Task: estimate the r²SCAN+rVV10 result for the reaction O-H* + MoO2Br2 → O-MoO2Br* + HBr on amorphous HfO2 surface with an OH density of 6.7 nm⁻² (lateral cell area: 1.19 nm²) (remark: one patch of a glass that a learned potential made).
Answer: d_TS(H–Br) of the bond formed in the reaction 1.91 Å, d_TS(Mo–O) of the bond formed in the reaction 1.94 Å, d_TS(O–H) of the bond cleaved in the reaction 1.06 Å, d_TS(Mo–Br) of the bond cleaved in the reaction 3.40 Å and TS imaginary frequency (lower bound) 70 cm⁻¹

Q: What does r²SCAN+rVV10 give for the reaction O-AlBr2* + H → O-AlBr* + HBr (ligand's removal by a hydrogen atom; following O-H* + AlBr3 → O-AlBr2* + HBr; the grafted Al is bonded to one O and one OH of the surface) on α-cristobalite SiO2(101) with 4.9 single silanols per nm² (1.63 nm² cell)?
A: The TS bond length of the new H-Br bond is 1.53 Å and the TS bond length of the scissile Al-Br bond is 2.91 Å.

Q: What does r²SCAN+rVV10 give for the reaction O-H* + MoO2Br2 → O-MoO2Br* + HBr on TiN(111), with a full layer of O in the places of the next N, and H on one O in three (0.93 nm² cell)?
A: The d_TS(H–Br) of the bond formed in the reaction is 1.52 Å, the d_TS(Mo–O) of the bond formed in the reaction is 1.94 Å, the d_TS(O–H) of the bond cleaved in the reaction is 1.49 Å, the d_TS(Mo–Br) of the bond cleaved in the reaction is 3.33 Å, the TS imaginary frequency (lower bound) is 83 cm⁻¹ and the zero-point energy of the transition state less that of the separated reactants is -0.13 eV.

Task: estimate the r²SCAN+rVV10 result for the reaction MoHOBr2* + H2 → MoH2OBr* + HBr on Si(100)-(2×1), with one H on each dimer atom, carrying the product of MoO2Br2 → MoOBr2(H)* + O* (with what it took from the surface in brackets) (lateral cell area: 1.18 nm²).
Answer: d_TS(H–Br) of the bond formed in the reaction 1.53 Å, d_TS(Mo–H) of the bond formed in the reaction 1.71 Å, transition-state distance of the cleaved H-H bond 1.39 Å, d_TS(Mo–Br) of the bond cleaved in the reaction 2.94 Å, TS imaginary frequency (lower bound) 60 cm⁻¹ and zero-point energy of the transition state less that of the separated reactants 0.08 eV